DFT results

DD-PBE0 on HSE06 geometries run on magnesium monoxide in Fm-3m, No. 225, N-Na pair (N_{O}–Na_{Mg}), charge +3, spin 1/2, about C1 symmetry, nucleus: Na with 5 O at 2.13 to 2.27 Å and 1 N at 2.31 Å, part of the defect, 2.31 Å from the atom with the most spin finished: quadrupole coupling eQVzz/h of ²³Na = 3.82 MHz, net spin on the atom (in its Voronoi cell) = 0.000 electrons
PBEsol on HSE06 geometries run on alpha-quartz silicon(IV) oxide, Al-Na pair (Al_{Si}–Na_{i}), charge +1, spin 1/2, about C1 symmetry, nucleus: Na with 6 O at 2.18 to 2.55 Å, part of the defect, 3.45 Å from the atom with the most spin (remark: HSE06, which gave the structure, may spread the hole too far) finished: quadrupole coupling eQVzz/h of ²³Na = -5.08 MHz, net spin on the atom (in its Voronoi cell) = 0.000 electrons